Compound; Symmetry; lab value; Theory; Result
PdCoCrSrP₃; Pnma; -; DFT (r2SCAN); "maximum local moment m_max 2.49 Bohr magnetons; magnetization 0.00 T; Fermi-level spin polarization magnitude 0.00 %; energy of the lowest non-ferromagnetic order relative to the ferromagnetic state -117 meV per magnetic atom"
copper palladium oxide Cu₃PdO₄; Fmmm; -; r2SCAN+U; "maximum local moment m_max 0.67 Bohr magnetons; magnetization 0.00 T; energy of the lowest non-ferromagnetic order relative to the ferromagnetic state -24 meV per magnetic atom"
yttrium platinum titanium telluride YPtTiTe₅; Pmmn; -; r2SCAN+rVV10; magnetic moment per atom 0.0 μB per atom
cesium indium oxide CsInO₂; R-3m; -; DFT (r2SCAN); volume 17 Å3/atom
manganese sulfide MnS₂; R-3m; MnS2 (pyrite type (C2), Pa-3): density = 3.465 g/cm³; r2SCAN+rVV10; "mass per unit volume 3.57 g/cc; formation energy with respect to competing phases -46 meV/atom; E_coh 4.00 eV atom⁻¹"
Mg₂NBr; R-3m; -; the relaxation of a second structure type (r2SCAN); "DFT bandgap difference (chalcopyrite minus original structure) -0.30 eV; volume difference of the chalcopyrite polymorph relative to the original structure 25.5 %"
manganese gold fluoride MnAuF₃; P1; -; r2SCAN+U; enthalpy of formation -2.2 eV atom⁻¹
InAl4As5; P21; -; r2SCAN+rVV10; magnetic moment per atom 0.0 μB per atom